Calculated properties

a-SiO₂ (4.1 OH/nm²), reaction [C6H4N3]* + Hf(NMe2)4 → NMe2* + [C6H4N3]Hf(NMe2)3 (Hf(NMe2)4 = tetrakis(dimethylamido)hafnium) at a full inhibitor layer of benzotriazole (bound by benzotriazole + OH* → C6H4N3* + H2O; 2.1 per nm²), less one molecule per cell,, cell footprint 1.45 nm², gas pressure set to 10 Pa by transition-state theory on ωB97M-V//r2SCAN+rVV10 (remark: not checked against measurements; one patch of a glass that a learned potential made; the reference layer relaxed to a lower form; the slab has a lower form; with estimated vibrations) -> Arrhenius activation energy for desorption of the gaseous product at 250 °C 1.42 eV, log10 of the desorption rate constant of the gaseous product in s⁻¹ at 250 °C 6.0